According to DFT-PBEsol, Ag5Au2 [I4/mmm] has a calculated Eg of 0.00 eV. According to r²SCANh, Li2AgF3 [P-3m1] (at 3 GPa) has a calculated Eg of 3.55 eV. At the DFT-HSE06 level, ZrRhPdAg [Pmmm] shows a calculated Eg of 0.00 eV. At the EV93 level, Ti2CuAl2 [R3m] shows a calculated Eg of 0.00 eV. According to PBEsol+DMFT, CuAs2O6 [P-1] (uniaxially strained by -1.6% along [010]) has a calculated Eg of 3.50 eV. At the r²SCAN+D3(BJ) level, ZnIn2Se4 [R3m] (+2% biaxial strain in the (0001) plane) shows a calculated Eg of 0.30 eV. As measured, unstrained ZnIn2Se4 (phase not stated) has a band gap of 1.82 eV (single crystal, photoelectric measurements). According to DFT-PBEsol, BiTe (bismuth monotelluride) [P6_3/mmc] has a calculated Eg of 0.00 eV. According to M06-2X, BaCdTiSe4 [P2_1/m] has a calculated Eg of 4.74 eV. At the GAM level, Pb3Nb2HfO9 [P-3m1] shows a calculated Eg of 0.00 eV. At the MS-B86bl level, Ga2S3 (digallium trisulfide) [R-3m] (pressure: 1.5 GPa) shows a calculated Eg of 0.29 eV. In the lab, Ga2S3 (Cc) at ambient pressure shows a band gap of 2.8 eV. According to DFT-HSE06, MoMnF5 [C2/c] has a calculated Eg of 3.51 eV. According to DFT-HSE06, Cd4STe3 [P-43m] has a calculated Eg of 1.41 eV. At the DD-PBE0 level, Mg2LuSbO6 [R3] shows a calculated Eg of 6.04 eV. At the DFT (LDA) level, Li2GeF6 (lithium hexafluorogermanate) [R3] shows a calculated Eg of 6.13 eV. At the DD-PBE0 level, C6H10BrNPbS2 [P-1] shows a calculated Eg of 4.93 eV. At the DFT-HSE06 level, MnGeO3 (manganese metagermanate) [C2/c] (↑↓↑↓ spin stacking of (001) planes) shows a calculated Eg of 2.51 eV.